Simulation summary

When SiH2I adsorbed on Si-terminated CoSi2(111) precovered with 2.7 Me-amd per nm² (1.49 nm² cell, Me-amd: N,N'-dimethylacetamidinate) is calculated with rev-vdW-DF2 (remark: an adsorbed state may be short-lived; the layer has a lower arrangement that the search missed), the shortest bond from adsorbate Si to surface Co is 2.27 Å, the shortest bond from adsorbate Si to surface Si is 2.73 Å, the Si-H bond length within the adsorbate is 1.51 Å and the Si-I bond length within the adsorbate is 2.61 Å.